| crystal | case | method | remark | shortest Ag-Ni distance [Å] | shortest Ag-Si distance [Å] | Bader charge of the Ag solute [e] | expansion normal to the boundary, relative to the clean one [Å] |
|---|---|---|---|---|---|---|---|
| Ag substituting for Si at the (011) twin boundary in MnP-type NiSi | 3.01 solute atoms per nm² | r²SCAN | the solute's site lies off the boundary plane | 2.51 | 2.68 | -0.05 | 0.12 |